Ga15SbN16 in Im-3m, (310) surface by DFT-r2SCAN → surface energy 0.75 J/m²
Mg8Ge7SiAs12P4 in P1 by r2SCANh → volume 23.6 Å³ per atom
tetragonal K₄TeO₅ in I4 by DFT-HSE06 → volume 18.5 Å³ per atom
orthorhombic YNi₄Si (100) surface in Cmmm, non-spin-polarized by DFT-r2SCAN → surface energy 2.13 J/m²
RhPt3 in I4/mmm, neutral Rh vacancy, Rh-rich by DFT-r2SCAN → defect formation energy 1.05 eV
monoclinic FeCo₄Ga in C2/m by DFT-r2SCAN → elongation of the equilibrium shape 1.02, flatness of the equilibrium shape 1.01, mean surface energy of the equilibrium shape 2.179 J/m², formation energy of a 5 nm particle 0.086 eV per atom, sphericity of the equilibrium shape 0.94
Tb6CoBi2 in P-62m, (10-10) surface by DFT-r2SCAN → surface energy 0.84 J/m²
monoclinic Ba₂BiTaO₆ (311̄) surface by r2SCAN+rVV10 → surface energy 0.76 J/m²
monoclinic Ge₂SiSe₆ in C2/c by DFT-HSE06 → calculated least direct gap 2.35 eV, calculated band gap with spin-orbit coupling 2.19 eV
trigonal Y₂O₂Se in P3̄m1 by optB86b-vdW → density 5.58 g/cm³, energy above competing phases -88 meV/atom
hexagonal PtTl in P6/mmm, non-spin-polarized by DFT-r2SCAN → volume 21.9 Å³ per atom
tetragonal Ag₁₆ZnBe₇Ge₈S₃₂ in I4̄ by r2SCANh → net moment 0.00 μB per atom